Formula & Case & Theory & Remark & Quadrupole coupling C_Q of ¹¹⁵In [MHz] & Field-gradient asymmetry η \\
\hline
amorphous In-Ga-Zn oxide (In:Ga:Zn = 1:1:2) & In atom (bonded to 6 O; 3.75 Å from the defect) at an O vacancy holding two H (charge +2; as one H on metal and a hydroxyl; the missing O was bonded to 1 In and 3 Zn; nearest metals Zn at 2.0 Å, Zn at 2.0 Å, In at 2.1 Å, Zn at 2.4 Å and Zn at 3.6 Å) & r2SCAN meta-GGA & such values missed their lab check, which had only other elements; a learned potential made the glass & -276 & 0.82 \\
amorphous indium-zinc oxide (2:1 In:Zn) & In atom (bonded to 6 O; to 5 O without the defect; 3.71 Å from the defect) at an O vacancy (charge 0; the missing O was bonded to 3 In; nearest metals In at 1.7 Å, In at 1.8 Å, In at 2.8 Å, In at 3.3 Å and In at 3.7 Å) & r2SCAN meta-GGA & such values missed their lab check, which had only other elements; a learned potential made the glass & -220 & 0.52 \\